DFT results

crystal, space group, case, functional, remark, result
quartz (silica), "P3₂21, trigonal", "complex of a substitutional hafnium impurity at the silicon site and a substitutional fluorine impurity at the oxygen site, spin-polarized, total moment 1 μB at charge state 0 and 0 μB at charge state -1, not the lowest-energy structure but a metastable one at charge state 0", HSE06 hybrid DFT, one charge is never the lowest (negative U); it has rearranged away from the named sites; one vibration describes it poorly; such values missed their lab check, "mean number of phonons emitted (Huang–Rhys factor) on relaxing in charge state 0 from the charge -1 geometry 48; effective phonon energy ħΩ in charge state 0, along the 0/-1 configuration coordinate 35 meV; mean number of phonons emitted (Huang–Rhys factor) on relaxing in charge state -1 from the charge 0 geometry 140; effective phonon energy ħΩ in charge state -1, along the 0/-1 configuration coordinate 20 meV; PL band width W(0 K) for hole capture by the -1 state 0.54 eV"
zinc-blende gallium arsenide, -, "complex of a vacant arsenic site and a substitutional carbon impurity at the arsenic site, μ_tot(q = -1) = 1 μB, μ_tot(q = -2) = 0 μB", HSE06 hybrid DFT, one charge is never the lowest (negative U); the pair isn't bound at some charges; one vibration describes it poorly; such values missed their lab check, "mean number of phonons emitted (Huang–Rhys factor) on relaxing in charge state -1 from the charge -2 geometry 64; effective phonon energy ħΩ in charge state -1, along the -1/-2 configuration coordinate 10 meV; mean number of phonons emitted (Huang–Rhys factor) on relaxing in charge state -2 from the charge -1 geometry 34; effective phonon energy ħΩ in charge state -2, along the -1/-2 configuration coordinate 13 meV; PL band width W(0 K) for hole capture by the -2 state 0.11 eV"
monoclinic zirconia, -, "substitutional iridium impurity at the zirconium site, μ_tot(q = -1) = 0 μB, μ_tot(q = -2) = 1 μB", HISS, a lower electronic state was found; one charge is never the lowest (negative U); one vibration describes it poorly; such values missed their lab check, "mean number of phonons emitted (Huang–Rhys factor) on relaxing in charge state -1 from the charge -2 geometry 110; effective phonon energy ħΩ in charge state -1, along the -1/-2 configuration coordinate 27 meV; effective phonon energy ħΩ in charge state -2, along the -1/-2 configuration coordinate 17 meV"
ferroelectric orthorhombic hafnium oxide, -, "substitutional nitrogen impurity at the oxygen site, O site type: 4 × Hf at mean 2.18 Å, spin polarization 0 μB at q = +5 and 1 μB at q = +4, metastable minimum used for q = +4", r2SCAN meta-GGA, it has rearranged away from the named sites; one charge is never the lowest (negative U); an unsure charge correction; one vibration describes it poorly; a lower structure may be missing; from an extrapolated curve; such values missed their lab check, mean number of phonons emitted (Huang–Rhys factor) on relaxing in charge state +5 from the charge +4 geometry 22
4H-silicon carbide, -, "complex of the hydrogen interstitial and a substitutional arsenic impurity at the silicon site, at a hexagonal (h) Si lattice site, total spin moment 0 μB in the +2 charge state and 1 μB in the +1 charge state, a metastable rather than ground state in the +1 charge state", HSE06 hybrid DFT, one charge is never the lowest (negative U); the pair isn't bound at some charges; one vibration describes it poorly; from an extrapolated curve; such values missed their lab check, mean number of phonons emitted (Huang–Rhys factor) on relaxing in charge state +1 from the charge +2 geometry 17
cubic zinc selenide, -, "selenium on the zinc site, μ_tot(q = 0) = 0 μB, μ_tot(q = -1) = 1 μB", r2SCAN meta-GGA, a lower electronic state was found; one vibration describes it poorly; such values missed their lab check, "mean number of phonons emitted (Huang–Rhys factor) on relaxing in charge state 0 from the charge -1 geometry 78; effective phonon energy ħΩ in charge state 0, along the 0/-1 configuration coordinate 11 meV; effective phonon energy ħΩ in charge state -1, along the 0/-1 configuration coordinate 10 meV; PL band width W(0 K) for hole capture by the -1 state 0.21 eV"
InGaZnO₄ (IGZO), "P2/m, monoclinic", "complex of the fluorine interstitial and a substitutional silicon impurity at the gallium site, ordered cations, spin moment of 1 μB in the +1 charge state and 0 μB in the 0 charge state, with the 0 state in a metastable geometry", HISS, the same atoms are lower as another defect; one vibration describes it poorly; such values missed their lab check, "mean number of phonons emitted (Huang–Rhys factor) on relaxing in charge state +1 from the charge 0 geometry 66; effective phonon energy ħΩ in charge state +1, along the +1/0 configuration coordinate 20 meV; mean number of phonons emitted (Huang–Rhys factor) on relaxing in charge state 0 from the charge +1 geometry 58; effective phonon energy ħΩ in charge state 0, along the +1/0 configuration coordinate 34 meV; emission FWHM at 0 K for electron capture in charge state +1 0.41 eV"